tetragonal PdNi2Al [P4/mmm], uniaxial strain ∥ [001]: -0.5%
functional: EAM (force field)
remark: without LO-TO splitting
top optical phonon: 301 cm⁻¹

In4TeSe2S [Cm]
functional: vdW-DF3-opt1
remark: doubtful: it includes the strain energy of another functional's geometry
energy of formation: -0.4 eV per atom

Gd3RbTl2S6 [C2/m]
functional: r²SCAN
largest spin moment on one atom: 7.000 μB

hexagonal ZrNbAs2 [P-6m2]
functional: r²SCAN+rVV10
volume: 19 Å³ per atom